Compound & Space group & System & Functional & Debye temperature from elastic constants [K] & experimental value \\
\hline
hexagonal TaP (tantalum phosphide) & P-6m2 & - & PET-OMat-S (machine-learned potential) & 444.1 & - \\
TaNiGa & Cmcm & - & SevenNet-l3i5 (machine-learned potential) & 222.5 & - \\
orthorhombic ThBi & Imma & - & MACE-MPA-0 (machine-learned potential) & 121.0 & - \\
tetragonal RbLiHgSe$_{2}$ & I-4m2 & - & LDA & 196.7 & - \\
orthorhombic Rh$_{2}$NiCuAl$_{4}$ & Amm2 & - & r2SCAN & 485.1 & - \\
NaTaO2 & P63/mmc & - & PBEsol & 528.5 & - \\
orthorhombic Ti$_{3}$SiB & Cmcm & fixed Ti$_{3}$SiC cell & r2SCAN & 668.7 & - \\
orthorhombic ordered Sr$_{0.5}$Ca$_{1.5}$IrAgN & Fmmm & - & r2SCAN & 304.7 & - \\
tetragonal Al$_{4}$SnSb$_{2}$Se & I-42m & - & PBEsol & 280.0 & - \\
orthorhombic TaPt$_{2}$Ni & Pmmn & - & PBEsol & 330.0 & - \\
wurtzite cadmium oxide & P6$_{3}$mc & initial space group Cmc21 & r2SCAN & 205.7 & CdO (NaCl type, Fm-3m): Debye temperature 255 K (298 K, diffraction, X-ray Debye-Waller factors) \\
hexagonal AuSi & P6$_{3}$/mmc & - & r2SCAN & 179.9 & - \\
orthorhombic RhPd$_{5}$ & Cmmm & - & PBEsol & 322.1 & - \\
orthorhombic Pb$_{3}$SnTe$_{4}$ & Cmmm & - & r2SCAN & 192.7 & - \\
trigonal SrPb$_{2}$Te$_{3}$ & P-3m1 & - & r2SCAN & 186.5 & - \\
KRbLa2O4 & P-6m2 & - & r2SCAN & 322.9 & - \\
monoclinic In$_{2}$GaPAs$_{2}$ & Pm & - & PET-OMAD-S (machine-learned potential) & 265.9 & - \\
tetragonal Rb$_{2}$NiCl$_{5}$ & I4mm & - & HISS & 156.8 & - \\
triclinic ordered Hf$_{0.5}$Ti$_{0.5}$MoO$_{5}$ & P-1 & - & PBEsol & 311.7 & - \\
orthorhombic Mo$_{3}$Rh$_{4}$Ni & Cmm2 & - & PBEsol & 435.7 & - \\
orthorhombic MgGeO$_{3}$ (magnesium metagermanate) & Pnma & fixed MgSiO$_{3}$ cell & r2SCAN & 888.8 & - \\
HfPbO4 & Cmmm & - & r2SCAN & 408.3 & - \\
Y2ZnIn & Amm2 & - & PET-MAD-S 1.6 (machine-learned potential) & 248.3 & - \\
orthorhombic LaZr$_{2}$Sn & Cmcm & - & r2SCAN & 238.2 & - \\
Ag2ZnBr2I2 & P1 & - & HSE06 & 114.2 & - \\
orthorhombic Cs$_{2}$MgGe & Cmcm & fixed Cs$_{2}$MgPb cell & r2SCAN & 84.89 & - \\
tetragonal LiTaF$_{6}$ (lithium hexafluorotantalate) & P4$_{2}$/mcm & - & HSE06 & 173.5 & - \\
monoclinic ordered Ba$_{0.5}$Sr$_{0.5}$PdRh$_{2}$In$_{4}$ & P2/m & - & PBEsol & 227.2 & - \\
orthorhombic YIrGe$_{2}$ & Cmcm & - & r2SCAN & 250.0 & - \\
rhombohedral SrPd$_{2}$In & R-3m & - & SevenNet-l3i5 (machine-learned potential) & 195.2 & - \\
monoclinic Hf$_{4}$N$_{3}$ & C2/m & - & r2SCAN & 428.1 & - \\
gamma-nickel & - & - & r2SCAN & 511.6 & Debye temperature 375 K (fcc) \\